Computed values

Cd$_2$ZnS$_3$ (space group Imm2), Au atom occupying a Zn lattice site (AuZn) by the study of a defect (r²SCAN, against HSE06's band edges, with one trapped carrier's self-interaction removed) → E$_f$(defect) at E$_F$ = (E$_V$ + E$_C$)/2 for the most favorable chemical potentials 1.08 eV
SrLaMgTaO$_6$ (space group Pc) by r²SCAN → density 6.90 g/cm^3, energy relative to the most stable decomposition products -10 meV/atom, cohesive energy (E$_{coh}$) 6.65 eV per atom
monoclinic Co$_4$Al$_{13}$ (space group C2/m), H interstitial ($\mathrm{H_{i}}$) by r²SCAN → binding energy for single-H insertion -0.44 eV, effective volume of one added hydrogen atom 1.4 Å^3, change in total cell magnetisation on addition of one hydrogen atom 0.00 Bohr magnetons
Li$_{24}$CoNb$_7$O$_{28}$ (space group P1) by r²SCAN → average volume per atom 9.8 A^3/atom
SrTeO4 (space group Pbcn) by HSE06 → calculated VBM–CBM gap 4.41 eV
L12 Pt$_3$Cd by r²SCAN → formation energy -0.24 eV per atom
ScGa$_3$O$_6$ (space group R3) by r²SCAN+U → magnetic moment per atom 0.00 μB per atom
Bi$_4$As$_2$Se$_3$ (space group P-3m1), Mg atom occupying a Bi lattice site (MgBi) by the study of a defect (r²SCAN+rVV10, against HSE06's band edges) → E$_f$(defect) at E$_F$ = (E$_V$ + E$_C$)/2 for the most favorable chemical potentials 0.83 eV
Ta$_3$Zn$_2$N (space group P4$_1$32) by r²SCAN → E$_{form}$ of the lowest-energy stoichiometric antisite pair 3.11 eV
BaRu$_2$O$_8$ (space group C2/m) by r²SCAN → shear modulus G 11 GPa, Young modulus 31 GPa
Ba$_3$Tm$_2$O$_6$ (space group I4/mmm) by r²SCAN (remark: 4f levels left out) → calculated VBM–CBM gap 2.88 eV
Ti$_6$B (space group P-31m) by r²SCAN → formation energy -0.04 eV per atom
Lu$_4$GaS$_3$ (space group I4/mmm) by r²SCAN+rVV10 → shear modulus G 63 GPa, Young modulus 154 GPa
Y$_3$ThP$_4$ (space group Cmmm), (201) slab by r²SCAN+rVV10 → work function φ 3.36 eV
Hf$_3$B$_4$ (space group Immm) by r²SCAN+rVV10 → shear modulus G 207 GPa, Young modulus 475 GPa
chalcopyrite ZnSiAs2 (space group I-42d), (110) surface by the study of adsorption in HSE06 (starting from r²SCAN's structures) → adsorption energy E$_{ads}$ of H at the HSE06 level -0.11 eV